Calculated properties

Hf6MnZn5(001) [Immm, No. 71], film 13.7 angstroms in thickness by HISS → calculated Eg 0.00 eV
Sc7Ge2Te2 [Imm2, No. 44] by r2SCAN+rVV10 → calculated Eg 0.00 eV
HfZr4CN4 [Imm2, No. 44] by HSE03 → calculated Eg 0.00 eV
Y2Co2Sn [P2/m, No. 10] by r²SCAN → calculated Eg 0.00 eV